DFT results

Calculations on a (710)-oriented Tl4Au2Ca5 surface (Pbam) with r2SCAN meta-GGA yield a work function φ of 3.48 eV.
Calculations on the (11-20) surface of TaW2 (P-3m1) with r2SCAN meta-GGA yield a work function φ of 4.76 eV.
With r2SCAN meta-GGA, we obtain for the (20-21) surface of RhTe (P63/mmc) a work function φ of 4.75 eV.
Calculations on the (211) surface of TaW2Pd (P42/mmc) with r2SCAN meta-GGA yield a work function φ of 4.32 eV.
With r2SCAN meta-GGA, we obtain for a (100)-oriented Ir2RuCsAs3 surface (P21/m) a work function φ of 2.96 eV.
With r2SCAN meta-GGA, we obtain for the (102) surface of PdPtIn2 (P4/mmm) a work function φ of 4.54 eV.
Calculations on a (01-12)-oriented TlAg6Pd12 surface (R-3) with r2SCAN meta-GGA yield a work function φ of 4.64 eV.
With r2SCAN meta-GGA, we obtain for the (001) surface of LaZr2RuSb (P4/nmm) a work function φ of 2.18 eV.
Calculations on a (111)-oriented VZrGe surface (P4/nmm) with r2SCAN meta-GGA yield a work function φ of 4.31 eV.
With r2SCAN meta-GGA, we obtain for a (231)-oriented Ni4Si surface (I4/m) (non-spin-polarized) a work function φ of 4.96 eV.
Calculations on the (20-1) surface of Sr4Nb5O15 (C2/m) with r2SCAN meta-GGA yield a work function φ of 3.16 eV.
Calculations on a (0001)-oriented Ir3KO6 surface (P63/m) with r2SCAN meta-GGA yield a work function φ of 2.17 eV.
Calculations on the (111) surface of TiAl2Ge (I-4m2) with DFT-LDA yield a work function φ of 4.32 eV.
Calculations on a (111)-oriented AgCu7 surface (Pmmm) with r2SCAN meta-GGA yield a work function φ of 4.53 eV.
With r2SCAN+rVV10, we obtain for a (110)-oriented Ga2CoLi surface (Fm-3m) a work function φ of 3.55 eV.
With r2SCAN meta-GGA, we obtain for a (110)-oriented L21 SnTiRh2 surface a work function φ of 4.33 eV.
Calculations on a (031)-oriented Ag2Pt surface (Immm) with r2SCAN+rVV10 yield a work function φ of 4.98 eV.
With r2SCAN meta-GGA, we obtain for a (11-21)-oriented Nb2TaB6 surface (P6/mmm) a work function φ of 4.36 eV.
With r2SCAN meta-GGA, we obtain for a (130)-oriented AcLu2S4 surface (Cmcm) a work function φ of 2.21 eV.
Calculations on a (01-12)-oriented Al2LaGe2 surface (P-3m1) with r2SCAN meta-GGA yield a work function φ of 4.00 eV.
With r2SCAN+rVV10, we obtain for a (301)-oriented RuHfTe4 surface (Pnma) a work function φ of 5.09 eV.
With r2SCAN+D4, we obtain for a (100)-oriented NbTeI surface (C2/m) a work function φ of 4.86 eV.
Calculations on the (210) surface of Hf5As4 (I4/m) with r2SCAN meta-GGA yield a work function φ of 3.85 eV.
With r2SCAN meta-GGA, we obtain for a (010)-oriented FeTiSi2 surface (Pbam) a work function φ of 3.72 eV.
Calculations on a (001)-oriented Ac2NPo surface (P4/nmm) with r2SCAN meta-GGA yield a work function φ of 1.74 eV.
Calculations on a (012)-oriented Cu2NiSc surface (Pmmn) (non-spin-polarized) with r2SCAN meta-GGA yield a work function φ of 4.05 eV.
Calculations on the (10-17) surface of Ti3Ga2N2 (R-3m) with r2SCAN meta-GGA yield a work function φ of 3.46 eV.
With r2SCAN meta-GGA, we obtain for a (100)-oriented Zn8Ni2Li3 surface (I-43m) (non-spin-polarized) a work function φ of 3.54 eV.
With r2SCAN meta-GGA, we obtain for a (110)-oriented Heusler AlTaNi2 surface (non-spin-polarized) a work function φ of 4.48 eV.
Calculations on a (116)-oriented BeNi4Ta surface (I4/mmm) (non-spin-polarized) with r2SCAN meta-GGA yield a work function φ of 4.99 eV.
With r2SCAN meta-GGA, we obtain for a (111)-oriented Hf4AsN4Te surface (P2/m) a work function φ of 4.82 eV.
With r2SCAN+rVV10, we obtain for a (201)-oriented Ga2Ba5 surface (Ibam) a work function φ of 2.44 eV.